* zinc-blende ZnS: WC calculated bandgap energy 2.05 eV [experiment: band gap 3.66 eV (β)]
* PbF2 in Fm-3m: HSE calculated bandgap energy 5.75 eV [experiment: band gap 5.0 eV (CaF2 type, approximate)]